{"compound": "Ca5Ag2Al", "space_group": "Fmmm", "system": "neutral Al vacancy, 32-atom cell", "method": "r²SCAN+SOC", "density of states within about 0.4 eV of the Fermi level [states/eV per atom]": 0.671}
{"compound": "Mg2ZrRh", "space_group": "C2/m", "method": "DFT-PBEsol", "density of states within about 0.4 eV of the Fermi level [states/eV per atom]": 0.575}
{"compound": "tetragonal NbPt₁₂Zn₃", "space_group": "P4/mmm", "method": "TASK", "density of states within about 0.4 eV of the Fermi level [states/eV per atom]": 0.614}
{"compound": "monoclinic Hf₃Cu₂Al₇", "space_group": "C2/m", "method": "DFT (r2SCAN)", "density of states within about 0.4 eV of the Fermi level [states/eV per atom]": 0.331}
{"compound": "tetragonal Ca₂Ir₃ZnGa₄", "space_group": "P-4m2", "system": "Cᵢ⁰ defect, supercell of 30 atoms", "method": "DFT-PBEsol", "density of states within about 0.4 eV of the Fermi level [states/eV per atom]": 0.452}
{"compound": "monoclinic Fe₃Co", "space_group": "C2/m", "method": "DFT (r2SCAN)", "density of states within about 0.4 eV of the Fermi level [states/eV per atom]": 0.449, "spin polarisation near the Fermi level [%]": -40.90, "largest spin moment on one atom [μB]": 2.873}
{"compound": "Pt5Ni6", "space_group": "P1", "system": "neutral Pt-on-Ni antisite (site 5 of 6), 33-atom cell", "method": "DFT (r2SCAN)", "density of states within about 0.4 eV of the Fermi level [states/eV per atom]": 0.912, "spin polarisation near the Fermi level [%]": -56.78, "net spin moment of the cell [μB]": 20.42, "largest spin moment on one atom [μB]": 0.987}
{"compound": "orthorhombic SrCaRu₂O₆", "space_group": "Amm2", "system": "Cl_O defect (site 2 of 4), 1 out of 18", "method": "DFT (r2SCAN)", "density of states within about 0.4 eV of the Fermi level [states/eV per atom]": 0.630}
{"compound": "monoclinic Ta₂NbWSi₈", "space_group": "P2/m", "system": "Nb_Ta⁰ defect (site 1 of 2), supercell of 24 atoms", "method": "DFT-PBEsol", "density of states within about 0.4 eV of the Fermi level [states/eV per atom]": 0.266}
{"compound": "tetragonal VTaO₄", "space_group": "I-4m2", "system": "v_Ta⁰ defect, supercell of 30 atoms", "method": "DFT-PBEsol", "density of states within about 0.4 eV of the Fermi level [states/eV per atom]": 0.333, "spin polarisation near the Fermi level [%]": 85.90, "net spin moment of the cell [μB]": 5, "largest spin moment on one atom [μB]": 1.355}
{"compound": "tetragonal Rh₃CuAl₂", "space_group": "P4/mmm", "system": "V_Rh⁰ defect (8-fold site), supercell of 24 atoms", "method": "HLE17", "density of states within about 0.4 eV of the Fermi level [states/eV per atom]": 0.389}
{"compound": "tetragonal MgCu₂SbS₄", "space_group": "I-42m", "system": "Li_Cu defect, 1 out of 8", "method": "r²SCAN+SOC", "density of states within about 0.4 eV of the Fermi level [states/eV per atom]": 0.308}